Calculated properties

compound; space group; system; method; result
AgAlGeS4; I-4; +2% [001] uniaxial strain; DFT (LDA); average volume per atom 21.2 Å^3/atom
KBe2BO3F2; R32; started as R32; DFT-r2SCAN; total energy with respect to the R-3c structure 0.00 meV atom⁻¹